First-principles data

At the r2SCAN+rVV10 level, a C atom (bonded to O, and to Zr of the surface) of intact adsorbed CO on hydroxylated m-ZrO2(-111) at a bridging OH coverage of 4.5 nm⁻² (adsorption density 0.75 nm⁻²) shows a C–O bond length of 1.12 Å, a r(C_ads–Zr_surf) of 2.60 Å and a z coordinate relative to the highest non-hydrogen atom of the slab without adsorbate of 0.9 Å. At the PBEsol at r2SCAN's lattice level, a Si–C defect pair (Si_Hf–C_O) in o-HfO2 (#29) (charge state +2, 4-fold coordinated O site, C1 symmetry) (remark: the structure may be metastable in r2SCAN) shows a shortest C–O bond length at the defect (96-site supercell, single k-point) of 1.449 Å and an average Si–O bond length (3 bonds of the defect Si, 96-site supercell, single k-point) of 1.687 Å.